Calculated properties

Task: estimate the HSE06 result for N-decorated O vacancy near the interface of amorphous SiO₂ on amorphous InGaZnO₄ (6.4 Å into the amorphous InGaZnO4 from interface 1) (remark: one site in one model; a metastable level; the glass itself may hold the carrier; includes a wider rearrangement of the stack; this method missed its lab check).
Answer: defect level (+2/+1) above EV of a-InGaZnO₄ 2.46 eV and defect level (+1/0) above EV of a-InGaZnO₄ 2.07 eV